Ni2Pd2Si [Cmm2], SL with (m, n) = (2, 2); r2SCAN; avg. distance from Ni to its 2 NNs 2.324 angstrom